Simulation summary

With HSE06-D3(BJ)//r2SCAN+rVV10, we obtain for the reaction O-Hf(NEt2)3* → O-HfH(NEt2)2* + EtN=CHMe (β-hydride elimination; following O-H* + Hf(NEt2)4 → O-Hf(NEt2)3* + HNEt2; the grafted Hf is bonded to one O and one OH of the surface) on SiO2(101) surface (α-cristobalite) bearing 4.9 OH/nm² as single silanols (in-plane supercell area 1.63 nm²) (remark: not checked against measurements) an energy change of reaction to the separated products at the most favorable site identified of 2.13 eV. With HSE06 on r2SCAN geometries, we obtain for an O atom (bonded to 2 In and 2 Zn at 1.93 to 2.18 Å) in low-density amorphous InGaZnO4 (5.24 g/cm³) (non-defective cell, melt-quench realization 8) (remark: such values missed their lab check; a learned potential made the glass; the sign means little, as η is near 1) a ¹⁷O quadrupole coupling constant (C_Q) of 1.24 MHz. Calculations on the 180° DW on (110) in o-HfO2 (Pca21) (with the tetragonal pattern kept and the polar layers shifted by half a cell) with HSE06 on r2SCAN+rVV10 geometries (remark: not checked against measurements) yield an EDW of 381.4 mJ/m² and an areal energy barrier for the whole domain wall to move by one step, oxygen not leaving its cation tetrahedron of 30.6 mJ/m². With ωB97M-V//r2SCAN+rVV10, we obtain for the reaction H* + H* → H2(g) (recombinative desorption) at the two atoms of one dimer (Si-H and Si-H) on H-covered Si(001)-2×1, strained by −3.0% in its plane (2.22 nm² cell) (remark: not checked against measurements) a reaction energy to the separated products of 2.34 eV, a reaction energy, final state = products on the surface before desorption of 2.24 eV and a desorption energy of the volatile product of 0.10 eV. Calculations on the reaction Ru(EtCp)(dmpd)* → Ru(dmpd)* + (EtCp)* on Ru(0001) precovered with 7.5 O per nm² (1.59 nm² cell, dmpd: 2,4-dimethylpentadienyl) with harmonic transition-state theory on rev-vdW-DF2 (remark: this method missed its lab check on clean surfaces' barriers; any barrier to entering the layer is left out; DFT didn't follow the whole path; may be too fast, as any rise to the separated fragments isn't counted) yield a common logarithm of the reaction probability per surface collision from the gas phase at 300 °C, layer blocking not included of -5.7. With HSE06 on r2SCAN geometries, we obtain for an O atom (bonded to 1 In and 3 Zn; 3.72 Å from the defect) at an O vacancy holding two H (charge +2; as one H on metal and a hydroxyl; the missing O was bonded to 1 In and 2 Zn; nearest metals Zn at 1.9 Å, In at 2.2 Å, Zn at 2.4 Å, In at 3.1 Å and Zn at 3.6 Å) in amorphous oxide with a metal composition of In:Ga:Zn = 2:1:3 (remark: such values missed their lab check; a learned potential made the glass) a ¹⁷O quadrupole coupling constant (C_Q) of 4.48 MHz. With optB88-vdW//rev-vdW-DF2, we obtain for the surface reaction CH3N(a) → CH3(a) + N(a) on the Si termination of hexagonal MoSi2(10-11) (remark: not checked against measurements) an energy of reaction with all species adsorbed separately of 0.13 eV. With r2SCAN+rVV10, we obtain for m-ZrO2 (space group P21/c) with substitutional Y at 3.12% of cation sites and F at 1.56% of anion sites (fully relaxed, single Zr31YO63F SQS) an effective CN of Y of 6.9, a mean Y bond length of 2.244 Å, an effective CN of Zr of 6.7, a mean Zr bond length of 2.143 Å, an effective CN of O of 3.4 and a mean O bond length of 2.145 Å. With r2SCAN+rVV10//rev-vdW-DF2, we obtain for the reaction CH2* + O* → CH* + OH* on the Mo(321) surface (remark: not checked against measurements) an energy of reaction with all species adsorbed separately of 0.15 eV. Calculations on SiMe3(NH2) adsorbed on bare Cu(111) (coverage 1.14 per nm², intact) with vdW-DF2 (remark: the same calculation in r2SCAN+rVV10 missed its lab check) yield an electronic adsorption energy ΔE_ads, exothermic negative of -0.61 eV.